Computed values

1. AsFMgZn (P3m1, No. 156), at 6 gigapascals: DFT-PBEsol lowest optical phonon frequency at Γ (imaginary shown as negative) -119.1 cm⁻¹
2. cubic strontium titanate (Pm-3m, No. 221), ε_[111] = -1.6%, uniaxial: PBE+U lowest optical phonon frequency at Γ (imaginary shown as negative) 115.7 cm⁻¹
3. GeSi2 (P-3m1), +1.2% uniaxial strain along [1-100]: GFN1-xTB (tight binding) lowest optical phonon frequency at Γ (imaginary shown as negative) 60.63 cm⁻¹
4. Al₂As₂GaP (I-4m2, No. 119), biaxial ε_∥ = +3%, (001) plane: PET-OMAD-S (machine-learned potential) lowest optical phonon frequency at Γ (imaginary shown as negative) 80.58 cm⁻¹
5. 2H-indium arsenide, (0001) in-plane biaxial strain of +3%, no out-of-plane cell relaxation: DFT-PBE lowest optical phonon frequency at Γ (imaginary shown as negative) 41.78 cm⁻¹
6. B11 CuTi, at 4 gigapascals: EAM (force field) lowest optical phonon frequency at Γ (imaginary shown as negative) 176.2 cm⁻¹
7. copper barium hydride CuBaH₃ (Pm-3m, No. 221): DFT-PBEsol lowest optical phonon frequency at Γ (imaginary shown as negative) 57.44 cm⁻¹
8. yttrium gold phosphide YAu₂P₂ (I4/mmm, No. 139): SevenNet-l3i5 (machine-learned potential) lowest optical phonon frequency at Γ (imaginary shown as negative) -56.60 cm⁻¹
9. Ge₅Si₃ (P3m1, No. 156), ε_[11-20] = -1.6%, uniaxial: Tersoff (force field) lowest optical phonon frequency at Γ (imaginary shown as negative) 78.88 cm⁻¹
10. InGaP2 (P3m1), -1.2% biaxial strain in the (0001) plane: PET-MAD-S 1.6 (machine-learned potential) lowest optical phonon frequency at Γ (imaginary shown as negative) 65.33 cm⁻¹
11. In3GaAs4 (R3m): DFT-r2SCAN lowest optical phonon frequency at Γ (imaginary shown as negative) 37.72 cm⁻¹
12. SiGe (Pmma), -2% biaxial strain in the (100) plane: PET-OMAD-S (machine-learned potential) lowest optical phonon frequency at Γ (imaginary shown as negative) 86.97 cm⁻¹
13. titanium tungsten vanadium carbide TiWVC₂ (R3m, No. 160): PET-OMat-S (machine-learned potential) lowest optical phonon frequency at Γ (imaginary shown as negative) 132.4 cm⁻¹
14. LaYAl2O6 (P4/mmm): SevenNet-0 (machine-learned potential) lowest optical phonon frequency at Γ (imaginary shown as negative) -85.88 cm⁻¹
15. silicon carbide (SiC) (P6₃/mmc, No. 194): non-SCC DFTB (tight binding) lowest optical phonon frequency at Γ (imaginary shown as negative) 443.6 cm⁻¹
16. AgCu2Ga (F-43m): MACE-MPA-0 (machine-learned potential) lowest optical phonon frequency at Γ (imaginary shown as negative) 108.1 cm⁻¹